Calculated properties

formula, space group, theory, remark, ΔHf [eV atom⁻¹]
RbKBaSrCl6, R3, LAK, doubtful: it includes the strain energy of another functional's geometry, -2.65
Hf3Pt2, P-3m1, r2SCAN, -, -0.78
Sc-Ni-Zn compound Sc₃Ni₂Zn, "P4/mmm, tetragonal", MACE-MPA-0 (machine-learned potential), -, -0.46
cadmium zinc telluride (CdZnTe₂), "I4̄2d, tetragonal", SCAN, doubtful: it includes the strain energy of another functional's geometry, -0.47
Ba-Ni-Li compound BaNi₃Li₂, "P6/mmm, hexagonal", r2SCAN, -, 0.14
In2GaAsP2, I-4m2, HSE06, -, -0.37
Ti-Ru-Zn-Sn compound TiRuZnSn, "I4̄m2, tetragonal", LDA, -, -0.27
zirconium vanadium carbide (Zr₅VC₆), "P3̄m1, trigonal", HSE06, doubtful: it includes the strain energy of another functional's geometry, -0.87